DFT results

Ba3Ir(CN)3 in P63/m, (11-20) surface, ending in N (out of BaN) over Ba, N, C, Ba (out of BaN) and BaCN
functional: r2SCAN meta-GGA
tensile surface stress averaged over directions: 0.6 N/m

ordered In0.25Ga0.75As in P-43m, no. 215, Sn-for-In substitution (SnIn), at the chemical potential limit most favorable to the defect
functional: r²SCAN+rVV10 with HSE06 band edges
remark: further charges may be stable
formation energy with Fermi level in mid gap: -0.06 eV

CuAu-I ordered In0.5Ga0.5As in P-4m2, no. 115, Si–H complex (Si(Ga)–H(i)), alloy with ordered site occupancy
functional: HSE06 hybrid DFT
remark: Si_Ga–H_i(+2) can rearrange into a lower defect
metastable transition level above valence band (+2/+1): 0.61 eV
metastable transition level below conduction band (+2/+1): 0.02 eV

ordered Mg0.5Zn0.5Se (100) surface in Pmc21, no. 26, top layer MgSe, then ZnSe, from the bulk band edges
functional: HSE06 hybrid DFT
ionization energy: 6.31 eV

Bi6HfO8(PO4)2 in C2, no. 5, N-for-O substitution (NO), 2b (0, 0.76, 0.5)
functional: HSE06 hybrid DFT
remark: further charges may be stable
transition level above valence band (+3/-1): 1.64 eV
transition level below conduction band (+3/-1): 2.47 eV

Y3ScO6 in Ia-3, no. 206, Y monovacancy (VY)
functional: r²SCAN with HSE06 band edges
zero phonon line (electron capture at charge -2): 3.40 eV
relaxation energy (electron capture at charge -2): 1.19 eV
mean phonon energy (electron capture at charge -2): 50 meV
lower bound on the Huang Rhys factor (electron capture at charge -2): 23.7
classical barrier to nonradiative capture (electron capture at charge -2): 1.03 eV
emission peak if radiative (electron capture at charge -2): 2.21 eV

CdGeAsP in I212121, no. 24, O-for-P substitution (OP)
functional: r²SCAN with HSE06 band edges
transition level above valence band (+1/-1): 0.70 eV
transition level below conduction band (+1/-1): 0.35 eV

Cs2ZrF6 (caesium hexafluorozirconate) in P-3m1, no. 164, F monovacancy (VF)
functional: r²SCAN with HSE06 band edges
emission width at 300 K (hole capture at charge 0): 0.75 eV

Al3.5In0.5C3 in R-3m, random alloy
functional: HSE06 hybrid DFT
calculated band gap with spin-orbit coupling: 2.06 eV

ZnO2 (zinc dioxide) in Pa-3, no. 205, (210) surface, top layer a half layer of O, then a half layer of Zn, a half layer of O and O
functional: r2SCAN meta-GGA
empty surface states below conduction bottom: 0.47 eV
tensile surface stress averaged over directions: 1.9 N/m

Na4PbO4 in P-1, N on O's site, site 2i at 0.34 0.35 0.97
functional: HSE06 hybrid DFT
transition level above valence band (+2/+1): 1.14 eV
transition level below conduction band (+2/+1): 1.68 eV
transition level above valence band (+1/0): 1.70 eV
transition level below conduction band (+1/0): 1.12 eV

beta-trisilicon tetranitride, Si antisite on the N site (SiN)
functional: HSE06 hybrid DFT
metastable transition level above valence band (+1/0): 3.68 eV
metastable transition level below conduction band (+1/0): 2.10 eV
metastable transition level above valence band (0/-1): 2.79 eV
metastable transition level below conduction band (0/-1): 2.99 eV

Nb5Si3 (pentaniobium trisilicide) in I4/mcm, no. 140, (101) surface, top layer Nb, then Si
functional: r2SCAN meta-GGA
tensile surface stress averaged over directions: 1.4 N/m

Cu3Mg2SbO6 in R-3c, no. 167, neutral Cu monovacancy (VCu), Cu-rich
functional: r2SCAN meta-GGA
formation energy: 1.12 eV

C2H5CuO4P in P21/c, no. 14
functional: r²SCAN+rVV10
layer thickness between outermost nuclei: 10.33 Å
layer spacing in the crystal: 9.64 Å
shortest contact between layers: 2.46 Å

ordered Mg0.25Hg0.25Cd0.5S (110) surface in I-42m, no. 121, top layer MgHgS2, then Cd2S2, from the bulk band edges
functional: r²SCAN+rVV10
ionization energy: 6.30 eV